DFT results

Task: estimate the HSE06+BSE result for 9R perovskite BaO₃Si (-0.75% (0001) biaxial strain).
Answer: index of refraction n at a wavelength of 589 nm accounting for electron-hole attraction 1.973
When unstrained BaO3Si (P212121) is measured, the refractive index is 1.67.